DFT-r2SCAN predicts that rhombohedral ordered Ga₀.₆Al₀.₄As [R3m] (remark: without LO-TO splitting) has a highest zone-center phonon of 385 cm-1.

r2SCAN+D3(BJ)-ATM predicts that monoclinic Y₆Ge₃Se₂S [C2/m] ((001) plane strained biaxially by +1.5%) has a density of states within about 0.4 eV of the Fermi level of 0.202 states/eV per atom, an energy relative to the unstrained cell of 4.658 meV/atom and a mean in-plane stress, positive in tension of 2.027 GPa.

DFT (LDA) predicts that tetragonal BSi₂As [I-42d] (1.5 GPa) has a lowest optical phonon at the zone centre (negative if imaginary) of 145.2 cm⁻¹.

DFT-r2SCAN gives YBiV2O8 [I-4m2] a transverse speed of sound in a polycrystal of 2.919 km/s and an elastic Debye temperature of 406.6 K.

PBEsol+U gives rhombohedral MoSbF₆ [R-3] a magnetic moment of 0.38 μB/atom.

MACE-MPA-0 (machine-learned potential) predicts that rhombohedral CdGa₄Bi₄Se [R3m] has a bulk modulus of 42 GPa.

DFT-r2SCAN gives tetragonal SrLa₂YRu [P4/mmm] a lattice constant a of 5.617 Å, a lattice constant c of 5.692 Å, a density of 5.136 g/cm³ and a mean distance to the nearest neighbour of 3.049 Å.

DFT-HSE06 predicts that tetragonal ZrTi₂Al₂ [P4/mbm] has a formation energy of -0.35 eV/atom.

r2SCAN+SOC gives trigonal MoSi₄C₅ [P3m1] a theoretical band gap of 0.00 eV.

DFT-PBEsol predicts that SrAg2GaGe [Imm2] (remark: without LO-TO splitting) has a highest zone-center phonon of 207 cm-1.

r2SCAN+SOC gives tetragonal MoAl [P4/nmm] a density of states within about 0.2 eV of the Fermi level of 0.449 states/eV per atom and a mean Fermi velocity of 4.858 10⁵ m/s.

DFT-r2SCAN gives hexagonal Mg₂ZnO₃ [P-6m2] ((0001) plane strained biaxially by +2%) a volume of 11.4 Å³/atom.

MS1 predicts that hexagonal Sc₂CSb [P6₃/mmc] has a density of states within about 0.2 eV of the Fermi level of 0.284 states/eV per atom.

PET-OMat-S (machine-learned potential) predicts that tetragonal CuGeP₂ [I-42d] (under biaxial strain of +2% in the (001) plane, other dimensions fixed) (remark: without LO-TO splitting) has a highest zone-center phonon of 325 cm-1.

DFT-r2SCAN gives monoclinic TiNb₃Co₄Ni₂Al₂ [Cm] a density of 7.768 g/cm³, a mean distance to the nearest neighbour of 2.466 Å, a lattice constant a of 8.454 Å, a lattice constant b of 5.501 Å, a lattice constant c of 7.066 Å and a β of the conventional cell of 107.3 °.

DFT-r2SCAN predicts that InAlPSb [Pmm2] (at 1.5 GPa) has a volume of 26.6 Å³/atom.